Computed values

PET-OMAD-S (machine-learned potential) gives Zr6CN [P312] a bulk modulus of 123 GPa. HSE06 predicts that orthorhombic PdGe (remark: doubtful: it includes the strain energy of another functional's geometry) has a formation energy of -0.57 eV per atom.